DFT results

CdI2-type PdTe2, (10-10) surface plane, 14.2 Å film by DFT (r2SCAN) → work function 4.94 eV